Simulation summary

According to optB88-vdW on rev-vdW-DF2 geometries, an ordered monolayer of the phosphonic acid C11H23O3P (R-PO(OH)2 → RPO3H* + ½ H2, R = undec-10-enyl) on adsorbate-free Ni(111) surface (3.85 molecules/nm², 1 per cell) (remark: not checked against measurements; uncertain by about 0.2 μB) has a change in the ferromagnetic slab's spin moment on coating of 0.2 μB per molecule.

According to r2SCAN on HSE06 geometries, the (N_B + N_B) complex in hexagonal boron nitride (at the measured lattice, charge -1, spin 1/2, about C1 symmetry, nucleus: B with 3 N at 1.43 to 1.45 Å, 2.43 Å from the atom with the most spin) (remark: a lower, rearranged state exists; in a test radical the isotropic part was over 25% off the all-electron value) has an isotropic ¹¹B hyperfine coupling a of 17.8 MHz and an axial ¹¹B hyperfine coupling b (A∥ = a + 2b) of 2.11 MHz.

According to r2SCAN+rVV10, the reaction CoCl2* + NH3(g) → CoCl2(NH3)* at a top Co atom (originally bonded to 5 O) on adsorbate-free CoO(100) (1.42 nm² supercell) (remark: not checked against measurements) has a reaction energy of the ligand's uptake of -0.86 eV.

At the rev-vdW-DF2 level, solid Fe(C5H4I)(C5H5) (C5H4I has SMILES Ic1cc[cH-]c1) (molecular crystal, space group Pc, 4 formula units per primitive cell) (remark: this method missed its lab check on differences between like compounds; probably too high, as the crystal has no thermal expansion or disorder) shows a sublimation entropy at 298 K and 1 bar of 197 J/(mol K).

According to LAK on r2SCAN geometries, an O atom (bonded to 3 Ga at 1.87 to 1.92 Å) in amorphous In-Ga oxide (In:Ga = 1:5) (defect-free, quenched sample 3) (remark: such values missed their lab check; a learned potential made the glass) has a quadrupole coupling C_Q of ¹⁷O of 5.07 MHz.

At the r2SCAN+rVV10//rev-vdW-DF2 level, the elementary step PH3* + * → PH2* + H* on Rh(100) (remark: not checked against measurements) shows a reaction energy (each species adsorbed separately) of -1.06 eV.

According to DD-PBE0 on HSE06 geometries, Mg on Ti's site next to N on O's site in anatase TiO2 (I41/amd) (charge 0, spin 1/2, about Cs symmetry, nucleus: N with 1 O at 1.36 Å and 2 Ti at 1.95 to 2.02 Å, part of the defect and with the most spin) (remark: the sign means little, as η is near 1) has a quadrupole coupling eQVzz/h of ¹⁴N of -4.78 MHz.

At the LAK on r2SCAN geometries level, an O atom (bonded to 3 In; 3.37 Å from the defect) at an O vacancy holding one H (charge +1; as H on metal; the missing O was bonded to 4 In; nearest metals In at 2.0 Å, In at 2.4 Å, In at 2.5 Å, In at 2.6 Å and In at 3.4 Å) in amorphous In2O3 (remark: such values missed their lab check; a learned potential made the glass) shows a quadrupole coupling C_Q of ¹⁷O of 3.74 MHz.

According to LAK on r2SCAN geometries, a Zn atom (bonded to 4 O; 2.87 Å from the defect) (the lower in coupling of 2 such) at an O vacancy (charge +2; the missing O was bonded to 2 In and 2 Zn; nearest metals In at 2.4 Å, In at 2.5 Å, Zn at 2.5 Å, Zn at 2.9 Å and Zn at 2.9 Å) in amorphous In-Zn oxide (In:Zn = 1:3) (remark: such values missed their lab check; a learned potential made the glass) has a quadrupole coupling C_Q of ⁶⁷Zn of -14.8 MHz.

At the LAK on r2SCAN geometries level, an O atom (bonded to 1 Ga and 3 Zn; 2.95 Å from the defect) at an O vacancy (charge 0; the missing O was bonded to 1 Ga and 2 Zn; nearest metals Ga at 1.5 Å, Zn at 1.5 Å, Zn at 1.9 Å, Ga at 3.0 Å and Zn at 3.3 Å) in a-GaZnO (Ga:Zn = 1:2) (remark: such values missed their lab check; a learned potential made the glass) shows a quadrupole coupling C_Q of ¹⁷O of -1.24 MHz.

According to r2SCAN molecular dynamics, the recoil ejection of H from the surface of surface obtained by adding 27.3 H atoms per nm² to bare Cu(111) (T = 0 K, cell area A = 0.66 nm², outward recoil ⊥ surface, outermost H bound to 3 substrate Cu atoms) (remark: not checked against measurements) has an outward kinetic energy left to the H once it has escaped (estimated after a recoil of 3.813 eV) of 1.25 eV.

According to PBEsol on HSE06 geometries, the (N_O + N_O) complex in periclase (magnesia) (charge -1, spin 1/2, about D2h symmetry, nucleus: N with 6 Mg at 2.09 to 2.12 Å, part of the defect and with the most spin, mean of 2 alike) has an isotropic ¹⁴N hyperfine coupling a of 12.3 MHz, an axial ¹⁴N hyperfine coupling b (A∥ = a + 2b) of 19.4 MHz, a quadrupole coupling eQVzz/h of ¹⁴N of 3.49 MHz and a net spin on the atom (in its Voronoi cell) of 0.416 electrons.

According to HSE06 (partly with r2SCAN force constants) + T-matrix and Boltzmann transport, Ir_Ge in zinc-blende GeSi (#216) (ordered approximant, 1×10²⁶ neutral defects/m³, unpaired electrons per defect: 1) (remark: the same calculation in r2SCAN missed its lab check; leaves out scattering by the defect's spin or reorientation; from a small supercell, whose images affect the defect strongly; the real, disordered material conducts heat much less well) has a lattice thermal conductivity at 200 K of 37.3 W/(m K), a lattice thermal conductivity at 400 K of 25.1 W/(m K) and a lattice thermal conductivity at 600 K of 20.1 W/(m K).

At the DFT (r2SCAN) level, the (Mg_Al + Y_Al) complex in w-aluminium nitride (net charge -1 e) shows a Bader charge of Al (one atom 3.7 Å from the defect's centre) of 2.39 e, a Bader charge of Al (mean over 2 atoms 4.1 Å from the defect's centre) of 2.40 e, a Bader charge of N (one atom 4.3 Å from the defect's centre) of -2.41 e and a Bader charge of Al (mean over 2 atoms 4.3 Å from the defect's centre) of 2.40 e.

At the harmonic transition-state theory on RPBE//rev-vdW-DF2 level, the reaction Al(CH3)2Cl* → Al(CH3)2* + Cl* on Al-terminated Al3Ti(110) precovered with 15.0 F per nm² (1.4 nm² cell) (remark: the layer has a lower arrangement that the search missed; the surface itself rearranges; the layer rearranges into a higher form than its reference, and a lower one may exist; may include a further rebuilding of the surface; any barrier to entering the layer is left out; only an estimate, as no saddle converged; may be too fast, as any rise to the separated fragments isn't counted) shows a log10 of the reaction probability per collision from the gas (300 °C, if the layer doesn't block it) of -4.2.

At the hybrid DFT (HSE06) level, the (Nb_Hf + V_O) complex in monoclinic hafnium dioxide (charge -1, spin 1, on the O site with 4 Hf at a mean 2.20 Å, about C1 symmetry, nucleus: Hf with 6 O at 2.07 to 2.20 Å, 3.27 Å from the atom with the most spin) shows a net spin on the atom (in its Voronoi cell) of 0.036 electrons, a net p spin on the atom (in its PAW sphere) of 0.001 electrons and a net d spin on the atom (in its PAW sphere) of 0.028 electrons.